Calculated properties

1. loss of one Cl atom from adsorbed RuCl(CO)2 to the Ru(0001) surface, leaving Ru(CO)2* and Cl*: harmonic transition-state theory on r²SCAN+rVV10//rev-vdW-DF2 (remark: the same calculation in rev-vdW-DF2 missed its lab check on barriers; a ligand is bound by another atom than usual) log₁₀(k_−1/s⁻¹), reverse step, per site with θ = 1 for each reacting adsorbate, T = 300 °C 7.4
2. reaction Ir(MeCp)* → Ir(cyclo[C(CH2)CHCHCHCH])* + H* on Ir(100): harmonic transition-state theory on rev-vdW-DF2 (remark: this method missed its lab check on barriers; an adsorbate's ring lies on the surface, and has nearly left its metal; the barrier may be too low, as DFT didn't follow the whole path) log₁₀(k_−1/s⁻¹), reverse step, per site with θ = 1 for each reacting adsorbate, T = 300 °C 2.7
3. H loss from cyclo[CH2CH2CH2CH2CH2CH2CH2CH2]* to the surface, giving cyclo[CH2CH2CH2CH2CH2CH2CH2CH]* + H*, on Rh(100): harmonic transition-state theory on RPBE//rev-vdW-DF2 log₁₀(k_−1/s⁻¹), reverse step, per site with θ = 1 for each reacting adsorbate, T = 300 °C 8.6, log10 γ at 300 °C, γ = reaction probability per gas-surface collision -12.7
4. surface reaction H2O(ads) → OH(ads) + H(ads) on Cp-covered Mo(321) (2.4 Cp nm⁻²), 1.67 nm² surface supercell: harmonic transition-state theory on r²SCAN+rVV10//rev-vdW-DF2 (remark: the same calculation in rev-vdW-DF2 missed its lab check on clean surfaces' barriers; the layer rearranges into a lower form than its reference; the layer has a lower arrangement that the search missed) log₁₀(k_−1/s⁻¹), reverse step, per site with θ = 1 for each reacting adsorbate, T = 300 °C -5.9
5. H transfer to the surface (SiH4* → SiH3* + H*) on the Si-terminated Mo3Si(110) slab with a preadsorbed I layer of 6.7 atoms nm⁻², 1.35 nm² surface supercell: harmonic transition-state theory on optB88-vdW//rev-vdW-DF2 (remark: the same calculation in rev-vdW-DF2 missed its lab check on clean surfaces' barriers; the layer rearranges into a higher form than its reference, and a lower one may exist) log₁₀(k_−1/s⁻¹), reverse step, per site with θ = 1 for each reacting adsorbate, T = 300 °C 9.0, log10(sr) at 300 °C, with sr the reactive sticking coefficient without blocking by the layer -9.8